{"formula": "Sb", "sg": "P4/mmm", "xc": "PET-MAD-S 1.6 (machine-learned potential)", "ΔE (vs. I41/amd phase) [meV per atom]": -112.8}
{"formula": "AuBr", "sg": "#186", "xc": "PBE+D3(BJ)", "remark": "doubtful", "ΔE (vs. I41/amd phase) [meV per atom]": 220.0}
{"formula": "ThPb", "sg": "#166", "xc": "r2SCAN+SOC", "remark": "doubtful: it includes the strain energy of another functional's geometry", "ΔE (vs. I41/amd phase) [meV per atom]": 69.32}
{"formula": "H₂O", "sg": "#20", "xc": "SevenNet-l3i5+D3(BJ) (machine-learned potential)", "ΔE (vs. I41/amd phase) [meV per atom]": 5.89}